Crystal & Space group & Case & Theory & Remark & VBM depth below vacuum [eV] & experiment \\
\hline
(11$\bar{2}$0)-oriented trigonal YLaO$_3$ surface & P3m1 & 9.5 Å thick film & GGA-PBE & - & 4.10 & - \\
(010)-oriented orthorhombic TiSiO$_4$ surface & Cmmm & 12.6 Å thick film & r²SCAN & - & 7.96 & - \\
trigonal MoSeTe & P$\bar{3}$m1 & 2D form, 3-layer stack & PBE+SOC & doubtful & 4.21 & - \\
(110)-oriented zinc-blende GaN surface & F$\bar{4}$3m & 7.9 Å thick film & DFT-LDA & - & 6.12 & GaN (P63mc): ionisation energy = 7.5 eV (p-type; sum of electron affinity and band gap) \\
(11$\bar{2}$0)-oriented CuPt-ordered In$_{0.5}$Ga$_{0.5}$As surface & - & 8.3 Å thick film & r2SCAN+D4 & - & 5.19 & - \\
(11$\bar{2}$0)-oriented ilmenite SnMgO$_3$ surface & - & 10.7 Å thick film & HSE & - & 7.83 & - \\
α-Al2O3 & R-3c & (0001) surface, 10.8 Å film & GGA-PBEsol & - & 6.60 & - \\
(010)-oriented orthorhombic ordered PbS$_{0.2}$Se$_{0.8}$ surface & Immm & 12.4 Å thick film & GGA-PBE & - & 4.52 & - \\